Simulation summary

Na4TeO5 (space group P-1) by PBE0 => calculated band gap 4.52 eV
ordered Hf0.5Zr1.5NbN3 (space group P3m1) by r2SCAN meta-GGA => volume 11.5 Å³/atom